First-principles data

ωB97X-D3(BJ) predicts that the gas-phase reaction Ir(Me-amd)(CO) + H₂O → IrH(Me-amd)(OH)(CO) (Me-amd: N,N'-dimethylacetamidinate) has an Ir Hirshfeld charge (first reactant) of 0.06 e, a bond distance d(O–H) (reactant 2, reacting bond) of 0.96 angstrom, a Mayer bond order of the reacting O-H bond in the second reactant of 1.00 and a q_Hirshfeld(O) in reactant 2 of -0.33 e.